1. ScAlN2 (P4/mmm): PBEsol electron effective mass 0.20 m_e
2. SnSi2Ge3 (Cc): PBE (remark: doubtful) electron effective mass 0.13 m_e
3. Pb2SnTiO6 (R3m): LDA electron effective mass 0.80 m_e
4. SnSi4 (Cm), (010)-plane biaxial strain: -1%: PBE (remark: doubtful: the gap is so narrow that the bands may be inverted) electron effective mass 0.31 m_e
5. stannic oxide (P6222), in the TiO2 lattice: PBE electron effective mass 0.39 m_e [experimental value: unstrained SnO2 (P42/mnm): electron mass = 0.3 m_e (density-of-states)]
6. In4AlP5 (Imm2), (100)-plane biaxial strain: -2.4%: PBE electron effective mass 0.09 m_e
7. In3GaS4 (P3m1), on the lattice of In3GaSe4: LDA (remark: doubtful: the gap is so narrow that the bands may be inverted) electron effective mass 0.13 m_e
8. Pt3SSe5, ultrathin sheet: PBE electron effective mass 0.32 m_e
9. Al2PAs (R3m): PBE electron effective mass 0.33 m_e
10. Li2TaNbO6 (C2): PBE electron effective mass 1.45 m_e
11. Cs4H4Se3SO16 (P1): PBEsol electron effective mass 0.75 m_e
12. Hf2ZrTiO8 (Cm), (010)-plane biaxial strain: -3%: r2SCAN electron effective mass 0.98 m_e
13. GeSi3O8 (Fmm2), under 12 GPa pressure: r2SCAN electron effective mass 0.66 m_e
14. BaSr2Ti3O9 (P-3m1), (0001)-plane biaxial strain: +1%: r2SCAN (remark: doubtful: the result may have an error that comes from the set-up or the analysis) electron effective mass 0.62 m_e
15. K2TaNbO6 (R3m): r2SCAN electron effective mass 0.52 m_e
16. Pb2SSe (P-3m1): GLLB-SC electron effective mass 0.29 m_e